BaLaRu2Ge2 (#99); hybrid DFT (HSE06); lowest optical phonon at the zone centre (negative if imaginary): 77.32 cm⁻¹
ordered Sc0.5In0.5N (#141), under an applied pressure of 10 GPa; DFT (r2SCAN) (remark: without LO-TO splitting); highest zone-center phonon: 555 cm⁻¹
L12 CrPt3 (Pm-3m), +1.5% biaxial strain in the (001) plane, other dimensions held; WC (remark: doubtful); mean Fermi velocity: 2.787 10⁵ m/s
VSnS2Te2 (#156); rVV10; density of states within about 0.2 eV of the Fermi level: 0.439 states/eV per atom; spin polarisation near the Fermi level: 48.22 %; shear modulus (Hill average): 15.91 GPa; Young's modulus (Hill average): 41.30 GPa; elastic constant C11: 81.47 GPa; elastic constant C12: 35.08 GPa
TaRuCu2 (#139); DFT (PBEsol); formation energy: -0.1 eV per atom
monoclinic AlNbO4 (C2/m); DFT (r2SCAN) (remark: without LO-TO splitting); highest zone-center phonon: 935 cm⁻¹
inverse Heusler Co2NiGa; DFT (PBEsol); density of states within about 0.2 eV of the Fermi level: 1.496 states/eV per atom; mean Fermi velocity: 1.630 10⁵ m/s; spin polarisation near the Fermi level: -69.64 %; largest spin moment on one atom: 1.525 μB
ordered Ga0.375Al0.625P (#160); hybrid DFT (HSE06); calculated smallest direct gap: 2.862 eV
LaAuAl5 (#123); N12-SX; density of states within about 0.2 eV of the Fermi level: 0.226 states/eV per atom
AlW4 (I4/m); DFT (r2SCAN) (remark: without LO-TO splitting); highest zone-center phonon: 317 cm⁻¹
PbSi3CGe3 (#38), under biaxial strain of +1.5% in the (010) plane; hybrid DFT (HSE06) (remark: without LO-TO splitting); highest zone-center phonon: 631 cm⁻¹
Ta2VSi6 (#21); DFT (r2SCAN); phonon-limited resistivity at 300 K: 36 μΩ cm